Crystal; Symmetry; Case; Functional; Average electron effective mass [m_e]
C13H10N4O5; C2; at 2 GPa; HISS; 2.42